Calculated properties

With SevenNet-0 (machine-learned potential), we obtain for Y2GeSiO7 [Cm] (+1.5% uniaxial strain along [001]) an energy relative to the unstrained structure of 0.995 meV per atom and a longitudinal stress in uniaxial tension (+) or compression (−) of 1.549 GPa.
With LDA (VWN), we obtain for rhombohedral Al4C3 [R-3m, #166] (biaxial ε∥ = +3%, (0001) plane) a calculated Eg^dir of 1.921 eV.
With GGA-PBE, we obtain for MoRu2Ti [P4/mmm, #123] (uniaxially strained by +1% along [001]) an electronic DOS in a window of about ±0.2 eV centered on the Fermi energy of 0.780 states/eV per atom, a Fermi-surface average of vF of 4.309 10⁵ m/s and a longitudinal stress in uniaxial tension (+) or compression (−) of 1.948 GPa.
Calculations on ScPO4 [I-4] with PBE+D3(BJ)-ATM yield a formation energy from the elements of -2.79 eV per atom.
As measured, CSi (3C, F-43m) has a smallest direct gap of 5.8 eV (X5v-X1c critical point transition, assigned with band calculation, reflectivity). Calculations on 8H-CSi [P63mc, #186] with HSE06@PBE yield a calculated Eg^dir of 3.905 eV.
With PET-OMAD-S (machine-learned potential), we obtain for Li2NbO6Ta [R-3, #148] (biaxial ε∥ = -1.2%, (0001) plane) a cell volume per atom of 10.4 A^3/atom.
Calculations on NbW2 [Fmmm] (+0.8% biaxial strain in the (001) plane) with GGA-PBE yield a distance from Nb to its farthest first-shell neighbor of 2.813 Å and a strain perpendicular to the (001) plane of -0.763 %.
Calculations on Cd4Se4TeZn [R3m, #160] (uniaxially strained by -2% along [0001]) with GGA-PBE yield a calculated band gap of 0.00 eV.